r²SCAN+U gives Mg3Ni3MnO8 in R-3m a magnetic moment of 0.2 Bohr magnetons per atom. r²SCAN+U predicts that 2H-strontium nickelate has a magnetic moment of 0.0 Bohr magnetons per atom.